Calculations on the Si₄₄N₆₂H₂₆ model of a-SiN:H with 20% hydrogen content (based on 5 structures with 132 atoms each) with PBE0-D3(BJ) on r2SCAN+rVV10 geometries (remark: the glass is a bond-switching model) yield a calculated median Eg(Γ), incl. tail states of 5.73 eV.
Calculations on the germanium–nitrogen complex (Ge_Si–Nᵢ) in silicon (charge 0, spin 1/2, about Cs symmetry, nucleus: Si with 4 Si at 2.36 to 2.45 Å, 5.67 Å from the atom with the most spin) with hybrid DFT (HSE06) yield a N↑ − N↓ in the atom's Voronoi cell of 0.058 electrons, a local s-channel spin population (PAW-sphere projection) of 0.010 electrons and a PAW-sphere p spin population of the atom of 0.020 electrons.
Calculations on the gas-phase reaction Sc(acac)3 → Sc(acac)2(CH3) + CH3C(O)CHCO (acac: acetylacetonate) with ωB97M(2)//ωB97M-V (remark: the same calculation in ωB97M-V missed its lab check on main-group barriers; the saddle lies below the separated products; a bond opens before this saddle, over an unknown barrier) yield an enthalpy barrier at 298 K for one step of 307.0 kJ/mol.
With hybrid DFT (HSE06), we obtain for the aluminum–hydrogen complex (Al_Si–Hᵢ) in disilicon dinitride oxide [Cmc2₁] (charge -1, spin 1/2, about C1 symmetry, nucleus: N with 3 Si at 1.71 to 1.74 Å, 2.55 Å from the atom with the most spin) (remark: this charge is never the stable one) a PAW-sphere p spin population of the atom of 0.021 electrons.